Simulation summary

DFT (r2SCAN) predicts that RhZr4Ge (I422, tetragonal) has an electronic density of states at the Fermi level N(EF) of 0.81 per eV per atom. DFT (r2SCAN) gives Ga5Zn4Ag (C2/m, monoclinic) a reflectivity at 450 nm of 82 %, a reflectivity at 550 nm of 83 %, a reflectivity at 633 nm of 82 % and a reflectivity at 650 nm of 81 %. DFT (r2SCAN) predicts that AlAuCu4 (C2/m, monoclinic) has a real part of the relative permittivity at 633 nm of -13 and an absorptive part ε2 of the complex permittivity for 633 nm light of 4.5. DFT (r2SCAN) gives Co4Nb5P4 (I4/m, tetragonal) a mean Bader atomic volume of niobium of 13.8 Å3, a mean Bader atomic volume of cobalt of 10.4 Å3 and a mean Bader atomic volume of phosphorus of 15.3 Å3. DFT (r2SCAN) predicts that CoNiPd2 (P-1) has a Co 3d projected DOS at the Fermi level (states/eV per Co atom) of 0.82, a Ni 3d projected DOS at the Fermi level (states/eV per Ni atom) of 1.03 and a Pd 4d projected DOS at the Fermi level (states/eV per Pd atom) of 0.50. DFT (r2SCAN) predicts that NaNpPd2P2 (P-3m1) has an electronic density of states at the Fermi level N(EF) of 0.39 per eV per atom. r²SCAN+rVV10 predicts that CdCN3H6Br3 (C2/c, monoclinic) has a second-order elastic constant C11 of 18.8 GPa, a second-order elastic constant C12 of 8.4 GPa, a second-order elastic constant C13 of 9.4 GPa, a second-order elastic constant C22 of 27.3 GPa, a second-order elastic constant C23 of 17.0 GPa and a second-order elastic constant C33 of 37.5 GPa. DFT (r2SCAN) predicts that AlRu6Nb5 (Immm, orthorhombic) has an average QTAIM charge of Nb of 1.16 e, an average QTAIM charge of Ru of -1.28 e and an average QTAIM charge of Al of 1.86 e. DFT (r2SCAN) predicts that SrCo2Al9 (P6/mmm) has an absorptive part of the interband relative permittivity at 3 eV of 21 and an absorptive part of the interband relative permittivity at 5 eV of 6.8. r²SCAN+rVV10 gives Ce4N2Te3 (Pnma, orthorhombic) a volume per atom of 27.3 Å³ per atom. r²SCAN+rVV10 gives BiAgTlBr5 (C2/c, monoclinic) a formation energy per atom of -0.72 eV atom⁻¹. DFT (r2SCAN) gives GaHfPd2 (P6_3/mmc, hexagonal) a reflectivity at 450 nm of 45 %, a reflectivity at 550 nm of 35 %, a reflectivity at 633 nm of 28 % and a reflectivity at 650 nm of 32 %.